DFT results

Task: estimate the r2SCAN meta-GGA result for the neutral nitrogen vacancy (V_N) in W5N6 (space group P63/mcm, No. 193) (at the N-rich extreme).
Answer: E_form 3.09 eV

Task: estimate the r2SCAN meta-GGA result for Gd4Ni3Bi8 (space group P-42m, No. 111).
Answer: crystal density 10.63 g/cm³, E_compound − E_competing phases 29 meV atom⁻¹, E_coh per atom 3.77 eV per atom and density of states at the Fermi energy 0.51 per eV per atom

Task: estimate the r²SCAN+rVV10 result for Ca3MoO6 (space group R3, No. 146).
Answer: shear modulus 56 GPa and elastic modulus (E) 144 GPa

Q: What does r2SCAN meta-GGA give for quadruple perovskite SmCu3Fe4O12(211)?
A: The surface energy is 1.29 J/m2.

Q: What does r2SCAN meta-GGA give for α-NaSbS2?
A: The interband spacing to the next-higher band at the electron band edge is 0.10 eV, the smallest separation ΔE_min to the next band for near-edge hole states is 0.77 eV, the smallest principal effective mass of holes is 0.28 m₀, the largest principal effective mass of holes is 0.88 m₀, the abs(Ev↑ − Ev↓) is 0.00 eV and the energy separation to the next band at the valence band maximum is 0.85 eV.

Task: estimate the r2SCAN meta-GGA result for the neutral oxygen vacancy (Vac_O) in VReO4 (space group C2/m, No. 12).
Answer: total magnetic moment difference (cell with one vacancy minus perfect cell) 0.35 μB

Q: What does r2SCAN meta-GGA give for Hf3Ru4In(01-15) (space group R-3m, No. 166)?
A: The surface energy is 2.47 J/m2.

Q: What does r2SCAN meta-GGA give for Sc4SeS4 (space group I4/m, No. 87)?
A: The crystal density is 3.58 g/cm³, the E_compound − E_competing phases is 15 meV atom⁻¹, the E_coh per atom is 5.54 eV per atom and the density of states at the Fermi energy is 0.36 per eV per atom.